First-principles data

La<sub>2</sub>Ni<sub>3</sub>PdAu<sub>3</sub> in Cm
functional: MACE-MPA-0 (machine-learned potential)
heat of formation: -0.52 eV/atom

barium bismuth oxyborate (BaBiBO<sub>4</sub>) in C2/m
functional: PBEsol
lowest optical phonon frequency at Γ (imaginary shown as negative): 45.58 cm-1

BaLaVO4 in Cmcm
functional: HSEsol
maximum site-projected spin moment: 1.577 μ_B

Ti<sub>3</sub>InN<sub>2</sub> in P6<sub>3</sub>/mmc, Ti<sub>In</sub> (q = 0), 48-atom simulation cell
functional: r2SCAN
N(E) within ~0.4 eV of E<sub>F</sub>: 0.528 states/eV per atom

double perovskite strontium iron rhenium oxide in I4/m, Ba<sub>Sr</sub>, 1 out of 6
functional: r2SCAN+rVV10
remark: doubtful
N(E) within ~0.4 eV of E<sub>F</sub>: 0.220 states/eV per atom
near-E<sub>F</sub> spin polarization: -99.44 %
net μ<sub>spin</sub> per cell: 9 μ_B
maximum site-projected spin moment: 3.848 μ_B

Sn<sub>3</sub>Ge<sub>4</sub>C in P3m1, (11-20) face, 4.0 Å slab
functional: HISS
N(E) within ~0.2 eV of E<sub>F</sub>: 0.322 states/eV per atom

In<sub>6</sub>P<sub>2</sub>As<sub>3</sub>Sb in Pmm2
functional: PBEsol
Debye characteristic temperature from elastic data: 244.7 K

Ta<sub>3</sub>WS<sub>7</sub>Se in Cm, V<sub>Ta</sub> (q = 0) (site 3 of 3), 36-atom simulation cell
functional: rev-vdW-DF2
N(E) within ~0.4 eV of E<sub>F</sub>: 0.508 states/eV per atom